Crystal & Symmetry & Case & Functional & Remark & Result \\
\hline
VMnCoNi & Pmmm & - & DFT-PBEsol & doubtful & orbital magnetic moment μL of the most magnetic species 0.014 μB; shear modulus (VRH average) 124.1 GPa; Young's modulus (Voigt–Reuss–Hill average) 314.2 GPa; isotropic Poisson ratio (VRH) 0.266; longitudinal wave velocity of the polycrystalline aggregate 6.744 km/s; isotropic aggregate VS 3.806 km/s \\
FeCo6Pt7 & No. 12 & +3% biaxial strain in (001), no Poisson relaxation & EAM (force field) & - & total energy per atom referenced to zero strain 35.93 meV atom⁻¹; average in-plane stress (tensile positive) 14.17 GPa \\
Co3Pd2 & No. 166 & spin-polarized, FM & DFT-HSE06 & - & calculated band gap 0.00 eV \\
C10H6O6 & No. 15 & 4.5 GPa & r2SCAN+rVV10 & - & reciprocal of the direction-averaged inverse hole effective mass 1.612 m0 \\
Co2IrNi2Al5 & No. 38 & - & DFT-PBEsol & - & formation energy -0.69 eV atom⁻¹ \\
BaFeRhO6 & No. 149 & 4.5 GPa & DFT-PBEsol & doubtful & relative volume variation -4.466 % \\
SrSc2S3O & No. 36 & +2.25% biaxial strain parallel to (001) & DFT-HSE06 & - & calculated lowest direct bandgap 2.513 eV; total energy per atom referenced to zero strain 6.810 meV atom⁻¹; average in-plane stress (tensile positive) 2.143 GPa \\
SmB5C & No. 99 & +0.5% biaxial strain parallel to (001) & SCAN+rVV10 & - & calculated band gap 0.00 eV \\
CoPt3 & No. 12 & 90° spin spiral & DFT-PBEsol & - & calculated band gap 0.00 eV \\
Mo2VSi2 & No. 127 & - & PET-OMAD-S (machine-learned potential) & - & average volume per atom 13.7 Å³ per atom \\
ScGaNb2O8 & No. 2 & +4.5% biaxial strain in (010), no Poisson relaxation & r2SCAN0 & - & calculated lowest direct bandgap 5.464 eV \\
Ru3PtAl4 & No. 166 & +1.5% biaxial strain in (0001), no Poisson relaxation & DFT-PBEsol & doubtful: the average over energy may be far from the value at the Fermi level itself, and can even change the other way & DOS near EF (about ±0.2 eV) 0.415 states/eV per atom \\
Cd4HfGeO8 & No. 12 & - & DFT-r2SCAN & - & calculated band gap 1.15 eV \\
C5H5Cl3Zr & No. 11 & 1.5 GPa & HSE06+D3 & - & calculated lowest direct bandgap 4.618 eV \\
HfMnIr2 & No. 225 & - & r2SCAN+rVV10 & - & DOS near EF (about ±0.2 eV) 0.228 states/eV per atom; mean magnitude of the group velocity on the Fermi surface 4.579 10⁵ m/s; spin polarization near EF 73.14 %; maximum local spin moment 4.140 μB \\
platinum manganese (MnPt) & No. 38 & - & DFT-PBEsol & not the ground state & magnetic moment 1.94 Bohr magnetons per atom \\
MgScInSiO6 & R3 & - & DFT-PBEsol & doubtful & reciprocal of the direction-averaged inverse hole effective mass 2.824 m0 \\
Y2CAt2 & P-3m1 & - & OFR2 & doubtful: it includes the strain energy of another functional's geometry & formation energy -1.12 eV atom⁻¹ \\
Hf2CAs & P63/mmc & - & optPBE-vdW & - & average volume per atom 16.1 Å³ per atom \\
Ta3Ru & No. 223 & - & DFT-r2SCAN & - & DOS near EF (about ±0.2 eV) 0.605 states/eV per atom; shear modulus (VRH average) 101.3 GPa; Young's modulus (Voigt–Reuss–Hill average) 267.0 GPa; elastic stiffness constant C11 464.5 GPa; elastic stiffness constant C12 133.5 GPa; elastic stiffness constant C44 72.14 GPa \\
C14H18Br2At2N2 & P-1 & +1.5% uniaxial strain along [100], other dimensions held & r2SCAN+D3(BJ)-ATM+SOC & - & calculated band gap 2.30 eV \\
SrCaZr3O8 & No. 8 & - & DFT-PBEsol & - & shear modulus (VRH average) 49.18 GPa; Young's modulus (Voigt–Reuss–Hill average) 129.3 GPa; isotropic Poisson ratio (VRH) 0.314; longitudinal wave velocity of the polycrystalline aggregate 6.260 km/s; isotropic aggregate VS 3.257 km/s \\
Sr2TiO3F2 & P4/nmm & - & DFT-HSE06 & - & formation energy -3.54 eV atom⁻¹ \\
BaAg2GeSe3S & Cm & -0.75% biaxial strain in the (010) plane & PET-MAD-S 1.6 (machine-learned potential) & - & total energy per atom referenced to zero strain 0.596 meV atom⁻¹; average in-plane stress (tensile positive) -0.503 GPa \\